compound & system & functional & remark & log10(k$_1$/s⁻¹), forward step, T = 200 °C & log10(k$_1$/s⁻¹), forward step, T = 300 °C & log10(k$_1$/s⁻¹), forward step, T = 400 °C & log10 of the site-normalized backward rate constant in s⁻¹ at unit coverages, 300 °C & log10 of the reaction probability per incident gas molecule at 300 °C \\
\hline
the reaction Ru(Me-amd)2(CO)2* → Ru(CH3NC(CH3)NCH2)(Me-amd)(CO)2* + H* on Ru(0001) & Me-amd: N,N'-dimethylacetamidinate & harmonic transition-state theory on rev-vdW-DF2 & this method missed its lab check on barriers & 8.1 & 9.1 & 9.8 & -4.0 & 0.0 \\